Computed values

crystal, space group, functional, result
KSr2Mg2O2F5, "I4/mmm, No. 139", r²SCAN+rVV10, bulk modulus 92 GPa
(130) K2BeS2 surface, "Ibam, No. 72", r²SCAN, surface energy 0.28 J/m2